Calculated properties

Cu3Ag2Sn (Amm2) by r²SCAN -> average volume per atom 15.3 Å³/atom
CoCrH6 (No. 148) by PBEsol+SOC -> highest spin magnetic moment among all atomic sites 2.921 Bohr magnetons, largest absolute orbital contribution to an atom's magnetic moment 0.007 Bohr magnetons
O (No. 139), at 4 GPa, starting from the I4/mmm structure by r2SCAN-L -> N(E) within ~0.2 eV of E_F 0.379 states/eV per atom, ⟨v_F⟩ 5.640 10⁵ m/s
W6Mo3Cr3C7N5 (P1), +1% biaxial strain in the (001) plane by SOGGA -> N(E) within ~0.4 eV of E_F 0.347 states/eV per atom
FeTi2Si2 (No. 71), +3% shear, axes [001] and [010] by PET-OMat-S (machine-learned potential) -> strain-induced change in total energy 4.679 meV/atom, shear stress τ 3.559 GPa
FeCu2Au (No. 166) by PBEsol+SOC -> magnetic moment per atom 0.67 Bohr magnetons per atom
TiZrCN (No. 160) by r²SCAN -> unit-cell parameter a 3.169 Å, c-axis lattice parameter 15.50 Å, calculated density 6.100 g/cm^3, average nearest-neighbor distance ⟨d_NN⟩ 2.214 Å, minimum first-shell distance around C 2.180 Å, maximum first-shell C–neighbour separation r_max 2.286 Å
Li2Al2Se3Te (No. 6) by HSE06+D3(BJ) -> computed lowest direct bandgap 1.537 eV
SbN9 (No. 148) by HSE06+D3 -> unit-cell parameter a 7.200 Å, c-axis lattice parameter 20.16 Å, calculated density 2.729 g/cm^3, average nearest-neighbor distance ⟨d_NN⟩ 1.260 Å, minimum first-shell distance around Sb 2.139 Å, maximum first-shell Sb–neighbour separation r_max 2.139 Å
LiNCO (R3m) by HSE -> average volume per atom 11.0 Å³/atom
FeCu3C6N6 (No. 162) by GGA-PBEsol -> magnetic moment per atom 0.06 Bohr magnetons per atom
FeCo3Ag (No. 63) by EAM (force field) -> average volume per atom 12.7 Å³/atom